DFT results

r2SCAN run on hexagonal HfZrCo4Si2 (space group P-6m2) finished: shear modulus = 89 GPa, Young's modulus = 226 GPa
r2SCAN run on D019 Fe3Ge (space group P63/mmc) finished: shear modulus = 56 GPa, Young's modulus = 148 GPa
r2SCAN run on cubic V4MnFe3 (space group Im-3m) finished: shear modulus = 97 GPa, Young's modulus = 227 GPa
r2SCAN run on tetragonal Rb3Cd4P2F5 (space group I4/mmm) finished: shear modulus = 29 GPa, Young's modulus = 75 GPa
r2SCAN run on rhombohedral CaTiSi2Se6 (space group R3) finished: shear modulus = 14 GPa, Young's modulus = 34 GPa
r2SCAN run on T′-Nd2CuO4 finished: shear modulus = 68 GPa, Young's modulus = 178 GPa
r2SCAN run on monoclinic Hf2Se3 (space group Cc) finished: shear modulus = 46 GPa, Young's modulus = 114 GPa
r2SCAN+rVV10 run on hexagonal AgBr (space group P6_3/mmc) finished: shear modulus = 7 GPa, Young's modulus = 21 GPa; vs measured: AgBr (Fm-3m): shear modulus 8.7 GPa (treated as isotropic solid), Young's modulus 24.7 GPa
r2SCAN run on MnGa3 (space group P42/mnm) finished: shear modulus = 58 GPa, Young's modulus = 140 GPa
r2SCAN run on orthorhombic HfPtSi (space group Pnma) finished: shear modulus = 111 GPa, Young's modulus = 281 GPa
PBEsol run on ScFe2GeC (space group Cmcm) finished: shear modulus = 61 GPa, Young's modulus = 165 GPa
r2SCAN run on tetragonal CdGa2SnP4 (space group I-4) finished: shear modulus = 43 GPa, Young's modulus = 108 GPa
r2SCAN run on triclinic Zn9Fe3N8 (space group P-1) finished: shear modulus = 55 GPa, Young's modulus = 147 GPa
r2SCAN run on orthorhombic Co3Ge (space group Immm) finished: shear modulus = 74 GPa, Young's modulus = 195 GPa
r2SCAN run on BaMnRuH6 (space group P63mc) finished: shear modulus = 22 GPa, Young's modulus = 58 GPa
r2SCAN run on high-temperature BaSiO3 finished: shear modulus = 31 GPa, Young's modulus = 80 GPa